Calculated properties

Task: estimate the r²SCAN result for melt-quenched amorphous Ge$_{21}$Te$_{12}$Se$_{47}$S$_{20}$ (at.%) (remark: a learned potential made the glass).
Answer: static dielectric constant 9.97